Simulation summary

Task: estimate the r2SCAN meta-GGA result for Mg4GaPb (space group Fd-3m, No. 227).
Answer: mass per unit volume 4.247 g/cc, nearest-neighbor distance averaged over all atoms 2.814 Å and lattice constant a 13.28 Å